DFT results

formula, space group, case, method, remark, result
α-Al2O3, R-3c, "C on Al's site next to N on O's site, charge +1, spin 1/2, about C1 symmetry, nucleus: Al with 5 O at 1.84 to 1.97 Å and 1 N at 2.05 Å, 2.05 Å from the atom with the most spin", PBEsol on HSE06 geometries, this charge is never the stable one, quadrupole coupling eQVzz/h of ²⁷Al 3.72 MHz; net spin on the atom (in its Voronoi cell) 0.003 electrons
AlN, -, "defect pair of a hydrogen interstitial and a nitrogen vacancy (H_i–V_N), charge -1, spin 1/2, about C1 symmetry, nucleus: Al with 1 H at 1.65 Å and 3 N at 1.94 to 1.96 Å, 3.08 Å from the atom with the most spin, mean of 2 alike", HSE06 hybrid DFT, -, quadrupole coupling eQVzz/h of ²⁷Al 8.77 MHz; field-gradient asymmetry η 0.71; net spin on the atom (in its Voronoi cell) 0.118 electrons; net s spin on the atom (in its PAW sphere) 0.011 electrons; net p spin on the atom (in its PAW sphere) 0.019 electrons; net d spin on the atom (in its PAW sphere) 0.011 electrons